Compound, Space group, System, Theory, E_vac − EF [eV]
Ti5In6, Immm, "(001) surface, 13.2 Å film", HSE06, 3.91
Ti4PtZn, -, "(101)-cut slab, ~9 Å thick", r2SCAN, 3.20
Cr2As, "P4/nmm, No. 129", "(100) surface, 7.0 Å thick layer", LDA, 4.68
Hf3RuPd2, -, "(110)-cut slab, ~9 Å thick", r2SCAN, 4.04
Au2Zn3, "P-3m1, No. 164", "(10-10) surface, 11.1 Å thick layer", PBEsol, 4.55
Hf2Ti4In2C, "I4/mmm, No. 139", "(101) surface, 19.6 Å thick layer", PBEsol, 4.34
LuZnSn2, "P4/nmm, No. 129", "(100) surface, 6.4 Å thick layer", r2SCAN, 4.35
MoAs2, Cmc21, "(010) surface, 11.7 Å film", r2SCAN+SOC, 4.81
Ag2CuSnTe4, "I-42m, No. 121", "(100) surface, 15.3 Å thick layer", HSE06, 5.04
Ca5Mg4Al, "P4/mmm, No. 123", "(101) surface, 7.6 Å thick layer", MS0, 2.84
SnBiSe3, "P21/m, No. 11", "(010) surface, 6.0 Å thick layer", HSE06, 5.06
Ti2SnN, -, "(11-20)-cut slab, roughly 8 angstroms thick, using the ordered phase's crystallographic axes", SOGGA, 3.59
In3B2PAs4, "Imm2, No. 44", "(100) surface, 5.7 Å thick layer", PBEsol, 4.73
MgPdF6, "R-3, No. 148", "(10-10) surface, 5.8 Å thick layer", HISS, 11.19
AgBrCl, "P21/m, No. 11", "isolated sheet, thickness of 2 layers", HSE12s+SOC, 7.08
PdZrSb2, "P4/nmm, No. 129", "(100) surface, 8.5 Å thick layer", r2SCAN, 4.45
YRhPdZn, F-43m, "(110) surface, 9.1 Å film", LDA, 3.35
Y3AgAl3Ge2, P-62m, "(10-10) surface, 12.1 Å film", PBEsol, 2.97
Ti3Nb2, "I4/mmm, No. 139", "(001) surface, 7.3 Å thick layer", rev-vdW-DF2, 3.54
WRu2Ga, "P4/mmm, No. 123", "(110) surface, 6.3 Å thick layer", optB88-vdW, 5.02
Y3Al, "Pm-3m, No. 221", "(111) surface, 5.4 Å thick layer", SCAN+rVV10, 3.65
Cu2GeSeTe2, Imm2, "(100) surface, 8.5 Å film", HSE06, 5.17
MgScAu2, "Fm-3m, No. 225", "(110) surface, 9.3 Å thick layer", HSE06, 3.73
VPd5, Cmmm, "(010) surface, 5.7 Å film", r2SCAN+rVV10, 4.79